{"formula": "α-cristobalite SiO2(101) with 2.4 OSiMe3 and 2.4 OH per nm²", "case": "F atom (in C5H2F6O2; bonded to C; one of 6 alike) of reacted hexafluoroacetylacetone (enol) (turned into C6H5F6O2 (with CH3 from the slab, on Si)), coverage 0.61 per nm²", "xc": "r2SCAN ΔSCF on r2SCAN+rVV10 geometries", "remark": "not checked against measurements; one of several forms of this termination; other products may be lower", "F 1s binding energy shift relative to F bonded to C in gas-phase hexafluoroacetylacetone (1.34 Å from its heavy neighbor) [eV]": -1.41, "initial-state part of the F 1s shift (relative to F bonded to C in gaseous Hhfac, 1.34 Å from its heavy neighbour) [eV]": -1.04, "final-state (screening) part of the F 1s shift (relative to F bonded to C in gaseous Hhfac, 1.34 Å from its heavy neighbour) [eV]": -0.37}
{"formula": "clean (100)-oriented TiN surface", "case": "reaction C4H12NSi* + H2 → C4H13NSi + H* at a full inhibitor layer of bis(dimethylamino)dimethylsilane (bound by SiMe2(NMe2)2 → SiC4H12N* + C2H6N*; 1.1 per nm²), 1.78 nm² cell", "xc": "optB88-vdW//r2SCAN+rVV10", "remark": "r2SCAN+rVV10 missed its lab check on layers' densities and losses; its electronic state is in doubt; other bonds change too", "transition-state energy relative to the adsorbed state [eV]": 2.25, "transition-state energy relative to the separated reactants [eV]": 2.23, "reaction energy before product desorption, relative to the separated reactants [eV]": 0.82, "product desorption energy [eV]": 1.23}
{"formula": "N on O's site in amorphous In-Zn oxide (In:Zn = 1:1)", "case": "at an O site originally bonded to Zn at 1.97 Å, In at 2.17 Å, In at 2.17 Å, In at 2.22 Å, Fermi level at the conduction band minimum, against ½N2 and ½O2", "xc": "HSE06 (relaxed in HSE06)", "remark": "a learned potential made the glass; not checked against measurements, and a related check on crystals missed; one site in one model", "formation energy in charge state +1 [eV]": 5.46}
{"formula": "amorphous phase of In-Ga-Zn-O with 5:1:6 cation stoichiometry", "case": "O atom (of a hydroxyl; neighbours In at 2.23 Å (which has 6 O), Zn at 2.29 Å (4 O), In at 2.34 Å (6 O); H at 0.981 Å; 0.98 Å from the defect) at interstitial H (charge -1; as a hydroxyl; nearest metals In at 2.6 Å, In at 2.7 Å, In at 2.7 Å, Zn at 2.8 Å and Ga at 2.9 Å)", "xc": "HSE06 on r2SCAN geometries", "remark": "such values missed their lab check; a learned potential made the glass; metals trap two of the electrons, and in HSE06 such forms are almost never as stable as charge +1; includes a lasting rearrangement of the glass", "¹⁷O quadrupole coupling constant (C_Q) [MHz]": -4.67, "EFG asymmetry parameter η": 0.35}
{"formula": "AlH3(N(CH3)3) adsorbed on Al-terminated γ-TiAl(110)", "xc": "rev-vdW-DF2", "remark": "this method missed its lab check", "adsorbate binding energy (negative = attractive) [eV]": -1.90, "formation energy taking Al(s), CH4(g), NH3(g) and H2(g) as the reference states [eV]": 0.70}
{"formula": "amorphous InGaZnO4", "case": "O atom (bonded to 1 Ga and 2 Zn; 3.38 Å from the defect) at an O vacancy (charge 0; the missing O was bonded to 2 In, 1 Ga and 1 Zn; nearest metals In at 1.9 Å, Zn at 2.0 Å, Ga at 2.0 Å, In at 2.1 Å and Zn at 3.3 Å)", "xc": "r²SCAN", "remark": "not checked against measurements; a learned potential made the glass; with the core hole its sign may differ", "O 1s XPS binding energy shift (initial-state approximation) referenced to the mean of all O sites in the defect-free film [eV]": 0.08, "defect-induced initial-state shift in the O 1s binding energy of the same atom [eV]": -0.35}
{"formula": "monolayer h-BN", "case": "etch step ClF3(g) → ClF2 (near the surface, with no covalent bond to it) + F (on 1 B), where the ClF2 is held as an anion (ClF3 breaking its Cl-F bond), 1.35 nm² cell", "xc": "transition-state theory on RPBE//r2SCAN+rVV10", "remark": "not checked against measurements; a spin crossing wasn't calculated; its electronic state is in doubt", "base-10 logarithm of the reaction rate in s⁻¹ per unoccupied site, starting from the gaseous reactant at 1 Torr and 25 °C": -10.2, "base-10 logarithm of the reaction rate in s⁻¹ per unoccupied site, starting from the gaseous reactant at 1 Torr and 250 °C": -4.9, "base-10 logarithm of the reaction rate in s⁻¹ per unoccupied site, starting from the gaseous reactant at 1 Torr and 600 °C": -1.8}
{"formula": "diamond cubic silicon", "case": "Ga-Al pair (GaSi–AlSi), charge -1, spin 1/2, about C3v symmetry, nucleus: Si with 3 Si at 2.34 to 2.35 Å and 1 Al at 2.41 Å, 4.04 Å from the atom with the most spin, mean of 3 alike", "xc": "DD-PBE0 on HSE06 geometries", "∫(ρ↑ − ρ↓) dV over the atom's Voronoi cell [electrons]": 0.026}
{"formula": "CH3CCHC(a) → CH2CCHC(a) + H(a) on CoSi(100)-Co/Si", "xc": "RPBE//rev-vdW-DF2", "remark": "not checked against measurements", "energy of reaction with all species adsorbed separately [eV]": 0.60}
{"formula": "a-Al2O3 with OH coverage of 7.2 nm⁻²", "case": "C atom (in C2H5Zn; bonded to 2 H, C and Zn) of reacted ZnEt2 (split into C2H5Zn (on O) and C2H5 (on Al)), coverage 0.45 per nm²", "xc": "HSE06 ΔSCF on r2SCAN+rVV10 geometries", "remark": "its lab check passed, but had no case like this; one small patch, and a learned potential made the glass; the surface is metastable, as it has a lower form; other products may be lower", "C 1s BE (vs. E_vac of the adsorbate-free surface, one-point calibration to experiment) [eV]": 288.49}
{"formula": "interstitial H near the interface of pseudomorphic Al0.25Ga0.75N on GaN(0001)", "case": "2.7 Å into the GaN from interface 1, the Ga face, (0001), of GaN against Al0.25Ga0.75N, bonded to 1 N at charge +1, bonded to 3 Ga at charge -1", "xc": "r²SCAN", "remark": "one site in one model; its depth differs with its charge; the same calculation in HSE06 missed its lab check", "effective correlation energy U for defect charge q = 0 [eV]": -1.54}
{"formula": "m-hafnia", "case": "vacancy-Zr pair (VO–ZrHf), on the O site with 3 Hf neighbours at a mean 2.08 Å, net spin 1 μB at charge +1 and 0 μB at charge 0, in a metastable form at charge 0", "xc": "HISS", "remark": "such barriers missed their lab check, and real ones can be far lower", "classical barrier for electron capture at charge state +1 (configuration-coordinate diagram) [eV]": 0.18, "Marcus activation energy for electron capture by the defect in charge state +1 [eV]": 0.14}
{"formula": "*CHC → *C2 + *H on Ru(0001) predosed with oxygen to 3.9 atoms nm⁻²", "case": "1.02 nm² cell", "xc": "RPBE//rev-vdW-DF2", "remark": "not checked against measurements", "energy of reaction with all species adsorbed separately [eV]": 0.84}
{"formula": "the reaction I2* → 2 I* on Si-terminated NbSi2(10-12)", "xc": "harmonic transition-state theory on optB88-vdW//rev-vdW-DF2", "remark": "the same calculation in rev-vdW-DF2 missed its lab check on barriers; the saddle is mainly another motion than the bond's breaking", "log10 of the rate constant of the forward reaction in s⁻¹ at 200 °C": 11.9, "log10 of the rate constant of the forward reaction in s⁻¹ at 300 °C": 11.9, "log10 of the rate constant of the forward reaction in s⁻¹ at 400 °C": 11.9, "log10(k_rev/s⁻¹) at 300 °C, per site at unit coverages": -10.2, "log₁₀ of the surface reaction probability per collision from the gas phase at 300 °C": 0.0}
{"formula": "HF adsorbed on the Ir(111) surface", "xc": "detailed balance with unit sticking on rev-vdW-DF2", "remark": "this method missed its lab check on binding energies", "log10(kd/s⁻¹) for desorption at 200 °C": 11.9, "log10(kd/s⁻¹) for desorption at 300 °C": 12.1, "log10(kd/s⁻¹) for desorption at 400 °C": 12.2}
{"formula": "freestanding AlN thin film with (0001) orientation and 6 cation layers derived from the wurtzite structure (P63mc)", "case": "bare", "xc": "r2SCAN on r2SCAN+rVV10 geometries", "remark": "not checked against measurements; unsure, as the film's gap is nearly or fully closed in r2SCAN+rVV10; it may have no barrier to the lower form; only metastable", "vacuum-level shift on going from the negatively to the positively polarised face [eV]": -1.91}
{"formula": "gaseous In(OiPr)2", "case": "name: diisopropoxoindium", "xc": "PBE0-D3(BJ)//ωB97X-D3(BJ)", "remark": "not checked against measurements; the ion is at best metastable", "first adiabatic ionization energy [eV]": 6.89}
{"formula": "Cu adatom on Zr(0001)", "xc": "transition-state theory on RPBE with PBEsol's prefactor", "remark": "the same calculation in r2SCAN+rVV10 missed its lab check on barriers; the program warned about an electronic state; the slab's magnetism may be an artefact; only a scale, as the barrier is under 3 kT", "site-to-site jump frequency per path along the easiest direction at 25 °C [s⁻¹]": 1.5e+11, "site-to-site jump frequency per path along the easiest direction at 100 °C [s⁻¹]": 2.5e+11, "site-to-site jump frequency per path along the easiest direction at 250 °C [s⁻¹]": 4.4e+11, "site-to-site jump frequency per path along the easiest direction at 400 °C [s⁻¹]": 6.1e+11}
{"formula": "reaction Al(Me-amd)(CH3)2* → Al(Me-amd)(CH3)* + CH3* on Rh(111)", "case": "Me-amd: N,N'-dimethylacetamidinate", "xc": "harmonic transition-state theory on r2SCAN+rVV10//rev-vdW-DF2", "remark": "the same calculation in rev-vdW-DF2 missed its lab check on barriers; the slab's lower magnetic state isn't used", "log10 of the rate constant of the forward reaction in s⁻¹ at 200 °C": 10.0, "log10 of the rate constant of the forward reaction in s⁻¹ at 300 °C": 10.5, "log10 of the rate constant of the forward reaction in s⁻¹ at 400 °C": 10.8, "log10(k_rev/s⁻¹) at 300 °C, per site at unit coverages": 5.9, "log₁₀ of the surface reaction probability per collision from the gas phase at 300 °C": 0.0}
{"formula": "the gas-phase reaction Ru(dmbd)(CO)2 + Si(NH2)4 → RuH(NHSi(NH2)3)(dmbd)(CO)2", "case": "second reactant: a molecular model of an amino group; surface modeled: silicon nitride; dmbd: 2,3-dimethylbutadiene", "xc": "transition-state theory with Eckart tunneling on PW6B95-D3(BJ)//ωB97X-D3(BJ)", "remark": "not checked against measurements; the pair has a much lower bound form, so the molecule may stay on the site instead; part of the path wasn't followed, so the barrier may be higher", "log10 of the high-pressure-limit rate constant (cm³ molecule⁻¹ s⁻¹) at 100 °C": -27.6, "log10 of the high-pressure-limit rate constant (cm³ molecule⁻¹ s⁻¹) at 200 °C": -25.1, "log10 of the high-pressure-limit rate constant (cm³ molecule⁻¹ s⁻¹) at 300 °C": -23.5, "log10 of the high-pressure-limit rate constant (cm³ molecule⁻¹ s⁻¹) at 400 °C": -22.3}
{"formula": "Ga0.75Sc0.25N (wurtzite, compensated vacancies, cation sites 2.08% vacant, N sites 2.08% vacant)", "case": "stress-free, one quasi-random Ga35Sc12N47 cell, single domain", "xc": "HSE", "remark": "the same calculation in r2SCAN+rVV10 missed its lab check", "d33 [pm/V]": 7.4, "d31 [pm/V]": -2.7, "d15 [pm/V]": -3.2, "effective piezoelectric coefficient d33,f of a clamped film along c [pm/V]": 5.23}
{"formula": "water-solvated [TiF3(OH)(H2O)2] complex", "case": "distorted octahedral, singlet", "xc": "ωB97M-V/SMD//B3LYP-D4 with no outer waters", "lowest Ti–F Wiberg bond index": 0.72, "largest Wiberg index of any bond between titanium and fluorine": 0.77, "WBI(Ti–OH)": 1.06, "Ti–Ow Wiberg bond index (min)": 0.23, "maximum Ti–OH₂ Wiberg bond index": 0.27}
{"formula": "amorphous phase of In-Ga-Zn-O with 2:1:1 cation stoichiometry", "case": "Ga atom (bonded to 4 O at 1.83 to 1.91 Å), defect-free, quenched sample 6", "xc": "HSE06 on r2SCAN geometries", "remark": "such values missed their lab check; a learned potential made the glass", "C_Q(⁷¹Ga) [MHz]": -16.0}
{"formula": "an isolated pair of neutral C and Y atoms", "case": "lowest electronic state found, head-on collision, by centre-of-mass energy", "xc": "scalar-relativistic PBE0", "remark": "not checked against measurements", "r_min at 1000 eV [Å]": 0.3952, "r_min at 3000 eV [Å]": 0.2485}
{"formula": "molybdenum", "sg": "Im-3m", "case": "suspended 0.47 nm diameter [111]-oriented nanowire, 3 atoms per repeat, in a competing spin state with moments of up to 0.17 μB that sum to 0.49 μB", "xc": "RPBE on rescaled r2SCAN geometries", "remark": "the relaxation wasn't fully converged; functionals differ widely on its moments", "energy above the non-magnetic state per 3-atom cell [eV]": 0.007}
{"formula": "PtAl2", "sg": "Fm-3m", "case": "fluorite-type structure, in tension along [100], other stresses relaxed", "xc": "r²SCAN", "ΔV/V0 at 1% tensile strain [%]": 0.2, "ΔV/V0 at 2.5% tensile strain [%]": 0.5, "ΔV/V0 at 5% tensile strain [%]": 1.0, "ΔV/V0 at 7.5% tensile strain [%]": 1.5}
{"formula": "clean copper (111) surface", "case": "reaction RuO4 → RuO3* + O* at a full inhibitor layer of ethanol (bound by EtOH → C2H5O* + ½ H2; 4.7 per nm²), 1.48 nm² cell, gas at 10 Pa", "xc": "transition-state theory on optB88-vdW//r2SCAN+rVV10", "remark": "not checked against measurements; from a constrained structure, not a true saddle; the inhibitors move aside, over an unknown barrier; with estimated vibrations", "Arrhenius activation energy Ea with the adsorbed state as initial state, T = 250 °C [eV]": 0.14, "log10 of the rate constant from the adsorbed state in s⁻¹ at 250 °C": 11.9, "log10(forward TOF / s⁻¹) at 250 °C, without the back reaction": 4.3}
{"formula": "single Ru adatom on Ta(110) with Pt in a quarter of its top layer", "xc": "r2SCAN+rVV10", "remark": "not checked against measurements; the added element's arrangement is assumed", "surface migration energy by the hopping mechanism, easiest direction [eV]": 1.121, "adatom–substrate atom exchange barrier [eV]": 0.873}
{"formula": "wurtzite-structure Ga0.75Sc0.25N with 25% of its cation sites occupied by Al", "case": "stress-free, one quasi-random Ga24Sc12Al12N48 cell", "xc": "r2SCAN+rVV10", "remark": "not checked against measurements", "piezoelectrically stiffened longitudinal sound velocity along the c axis [km/s]": 7.86}
{"formula": "gas-phase ion-pair dissociation e⁻ + AsH2(SH) → AsH(SH)⁺ + H⁻ + e⁻", "xc": "ωB97M-V//ωB97X-D3(BJ)", "remark": "not checked against measurements", "thermodynamic threshold (T = 0 K) [eV]": 10.12}
{"formula": "amorphous phase of In-Ga-Zn-O with 1:3:2 cation stoichiometry", "case": "Zn atom (bonded to 4 O; 2.85 Å from the defect) at an O vacancy holding one H (charge +1; as H on metal; the missing O was bonded to 2 Ga and 1 Zn; nearest metals Ga at 2.0 Å, Ga at 2.0 Å, Zn at 2.9 Å, Ga at 3.2 Å and Ga at 3.3 Å)", "xc": "HSE06 on r2SCAN geometries", "remark": "such values missed their lab check; a learned potential made the glass", "electric quadrupole interaction constant C_Q(⁶⁷Zn) [MHz]": 37.1}
{"formula": "the reaction Ti(CH3)Cl3(g) + 7/6 Si3H8(g) → TiSi2(s) + 3/2 SiCl2(g) + 25/6 H2(g) + CH4(g)", "xc": "RPBE//rev-vdW-DF2", "remark": "this method missed its lab check, putting depositions too far uphill", "ΔE_rxn (electronic) [eV]": 0.90, "ΔG_rxn (200 °C, each gas at 1 bar) [eV]": -1.48, "ΔG_rxn (300 °C, each gas at 1 bar) [eV]": -1.94, "ΔG_rxn (400 °C, each gas at 1 bar) [eV]": -2.40}